First-principles data

r²SCAN ΔSCF on r²SCAN+rVV10 geometries gives a surface Ni atom (bonded to 5 Si, and to I of the adsorbate; 0.3 Å above the adsorbate-free surface's top heavy atom) beside intact adsorbed HI on bare NiSi(010), in the setting Pnma, whose b is the shortest axis (coverage 0.89 per nm²) (remark: its lab check passed, but had no case like this; the thin slab distorts; the surface is metastable, as it has a lower form; at best metastable, as a reacted form is lower) a Ni 2p3/2 relative binding energy (substrate line set to zero) of -0.99 eV, a Ni 2p3/2 initial-state shift vs. the substrate line of -0.92 eV and a final-state relaxation term in BE(Ni 2p3/2) − BE(substrate Ni 2p3/2) of -0.07 eV.